{"compound": "Hf2Sn intermetallic", "space_group": "I4/mmm", "method": "N12", "lowest ω_opt(Γ) (< 0 if imaginary) [cm^-1]": 148.1}
{"compound": "Sr2Zn2Al intermetallic", "space_group": "Immm", "method": "HSE12s", "calculated bandgap [eV]": 0.00}
{"compound": "RuCu intermetallic", "space_group": "Amm2", "method": "DFT (r2SCAN)", "atomic volume [A^3/atom]": 12.6}
{"compound": "As2CuSe2Tl3", "space_group": "P-4m2", "method": "PET-OMat-S (machine-learned potential)", "remark": "without LO-TO splitting", "highest phonon wavenumber at q = 0 (without LO–TO splitting) [cm^-1]": 171}
{"compound": "lead zirconium titanium oxide Pb3ZrTi2O9", "space_group": "P4mm", "method": "MACE-MPA-0 (machine-learned potential)", "elastic stiffness coefficient c44 [GPa]": 7.92, "Poisson's ratio (Hill)": 0.339, "polycrystalline longitudinal sound velocity [km/s]": 3.612, "isotropic aggregate V_S [km/s]": 1.783, "elastic Debye temperature θ_D [K]": 243.0}
{"compound": "CsBaCl3", "space_group": "P4/mbm", "system": "on the lattice of CsSrCl3", "method": "DFT (r2SCAN)", "remark": "without LO-TO splitting", "highest phonon wavenumber at q = 0 (without LO–TO splitting) [cm^-1]": 278}
{"compound": "tin iodide SnI2", "space_group": "P3m1", "system": "+1.12% [0001]/[1-100] shear strain", "method": "DD-RSH-CAM", "calculated bandgap [eV]": 2.62, "experimental value": "unstrained SnI2 (C2/m): band gap 2.4 eV"}
{"compound": "TaNiCo4", "space_group": "F-43m", "method": "r²SCAN+rVV10", "net magnetic moment μ [μB/atom]": 1.03}
{"compound": "MoPtS3Te", "space_group": "P3m1", "method": "r²SCAN+rVV10", "ΔH_f [eV per atom]": -0.46}
{"compound": "Hg2Mg4S3Te3", "space_group": "P1", "method": "DD-RSH-CAM", "calculated bandgap [eV]": 2.17}
{"compound": "HgCdS2", "space_group": "P3m1", "method": "DFT-PBEsol", "ΔH_f [eV per atom]": -0.39}
{"compound": "Ba2InPO6", "space_group": "Fm-3m", "method": "hybrid DFT (HSE06)", "calculated smallest direct gap [eV]": 2.304}
{"compound": "cesium sodium magnesium arsenide CsNaMg2As2", "space_group": "P4mm", "method": "PBEsol+D3(BJ)", "atomic volume [A^3/atom]": 26.5}
{"compound": "TaPt8 intermetallic", "space_group": "I4/mmm", "system": "uniaxially strained by -1.6% along [100]", "method": "DFT-PBEsol", "N(E) within ~0.2 eV of E_F [states/eV per atom]": 0.859, "strain energy per atom [meV atom⁻¹]": 3.576, "longitudinal stress in uniaxial tension (+) or compression (−) [GPa]": -4.826}
{"compound": "magnesium zinc thallium fluoride MgZnTl2F6", "space_group": "Fm-3m", "method": "DFT (r2SCAN)", "mean high-frequency relative permittivity": 3.153, "orientationally averaged refractive index in the long-wavelength limit": 1.776, "birefringence (n_e − n_o)": 0.000}
{"compound": "Ti4RhAg intermetallic", "space_group": "P4/mmm", "method": "MACE-MPA-0 (machine-learned potential)", "bulk modulus B_0 [GPa]": 141}